Al2As3In2N (Pmm2), uniaxially strained by -2% along [001]
functional: HSE06
remark: doubtful
computed lowest direct bandgap: 0.310 eV

AlLiSe4Ti (I-4)
functional: HSE06
computed lowest direct bandgap: 2.661 eV
median optical transition energy E_med: 5.650 eV

AsP2Sr (P-1)
functional: GLLB-SC
computed lowest direct bandgap: 1.686 eV

Nb2Ru3Sn2 (R3m), +1.5% shear strain between [1-100] and [11-20]
functional: PBEsol
remark: doubtful: the gap is so narrow that the bands may be crossed or inverted
computed lowest direct bandgap: 0.559 eV

C14H12Cl6Si2 (P-1), (001)-plane biaxial strain: +1.5%, cell clamped out of plane
functional: B3LYP
computed lowest direct bandgap: 5.645 eV

Cd3Se2Te (P3m1)
functional: HSEsol
computed lowest direct bandgap: 0.820 eV

CdPb4S3Se2 (I4/mmm)
functional: HSE06
computed lowest direct bandgap: 1.021 eV
median optical transition energy E_med: 3.484 eV

Cu4P3S4 (P-1), in the unit cell of Cu4P3Se4
functional: LDA
computed lowest direct bandgap: 1.215 eV

C5H6N2O5 (P-1), at 2 GPa
functional: r²SCAN+D3(BJ)
computed lowest direct bandgap: 2.714 eV

Pb5STe2Se2 (Imm2), +1.5% uniaxial strain along [010], other dimensions held
functional: HSE06
computed lowest direct bandgap: 0.857 eV

S4Se4Sn3Zr (P2/m)
functional: evGW0@r²SCAN
computed lowest direct bandgap: 1.571 eV

In5AlP4As2 (P3m1), +3% biaxial strain in the (11-20) plane, other dimensions held
functional: r²SCAN+D3(BJ)
computed lowest direct bandgap: 0.284 eV

C10H16N4O4 (P21/c), under an applied pressure of 3 GPa
functional: DSH
computed lowest direct bandgap: 6.870 eV

HfO6PtSr2 (Fm-3m), under an applied pressure of 2.5 GPa
functional: LDA
computed lowest direct bandgap: 1.972 eV

Cs2PdSe2 (Immm)
functional: r²SCAN0
computed lowest direct bandgap: 3.227 eV

GaKTe2 (Cccm)
functional: r2SCAN
computed lowest direct bandgap: 1.359 eV